Calculated properties

With DFT (PBEsol), we obtain for silver substituting for platinum in Ga₂LaPdPt (No. 67) (1 of 6 replaced) a substitution energy of 1.65 eV.
With r2SCAN meta-GGA, we obtain for Mg substituting for In (site 1 of 2) in Sc12TiIn3 (P4/mmm) (1 in 6) a substitution energy of 1.44 eV.
Calculations on yttrium substituting for calcium in Ag₂Ca (No. 74) (1 of 8 replaced) with optB86b-vdW (remark: doubtful: it includes the strain energy of another functional's geometry) yield a substitution energy of 0.12 eV.
Calculations on cadmium substituting for iron in cubic perovskite strontium ferrate(IV) (No. 221) (1 of 7 replaced) with HSE06 hybrid DFT (remark: doubtful: it includes the strain energy of another functional's geometry) yield a substitution energy of 3.92 eV.
Calculations on zinc substituting for indium in InPb₃Zr₅ (No. 193) (1 of 4 replaced) with DFT (PBEsol) yield a substitution energy of -0.26 eV.
With DFT (PBEsol), we obtain for germanium substituting for antimony in O₂SbSc₂ (No. 139) (1 of 5 replaced) a substitution energy of 0.78 eV.
Calculations on indium substituting for palladium in PdSiZr (No. 62) (1 of 8 replaced) with r2SCAN+rVV10 (remark: doubtful: it includes the strain energy of another functional's geometry) yield a substitution energy of 2.37 eV.
With MS0, we obtain for gallium substituting for boron in B₂Pt₃ (No. 167) (1 of 16 replaced) (remark: doubtful: it includes the strain energy of another functional's geometry) a substitution energy of 0.11 eV.
Calculations on gallium substituting for aluminum in Al₂Ir₃Ta (No. 123) (1 of 8 replaced) with MACE-MPA-0 (machine-learned potential) yield a substitution energy of 1.02 eV.
Calculations on gold substituting for silver in tetragonal silver gallium sulfide (1 of 8 replaced) with DFT (PBEsol) yield a substitution energy of 0.60 eV.
With DFT (PBEsol), we obtain for P substituting for N in Sr3MgN (R-3m) (1 in 7) a substitution energy of -0.64 eV.
Calculations on indium substituting for silicon in akimotoite (magnesium metasilicate) (1 of 8 replaced) with DFT (PBEsol) yield a substitution energy of 6.80 eV.
With r2SCAN meta-GGA, we obtain for Au substituting for Pt in YPtCuGa2 (P4/nmm) (1 in 6) a substitution energy of 0.90 eV.
Calculations on lead substituting for cadmium in CdYb (No. 221) (1 of 16 replaced) with MACE-MPA-0 (machine-learned potential) yield a substitution energy of -0.48 eV.
Calculations on calcium substituting for potassium in KLaO₆Ta₂ (No. 225) (1 of 4 replaced) with r2SCAN meta-GGA yield a substitution energy of 0.08 eV.
With r2SCAN+D3(BJ), we obtain for lutetium substituting for antimony in Sb₂Se₂Te (No. 166) (1 of 14 replaced) a substitution energy of -4.03 eV.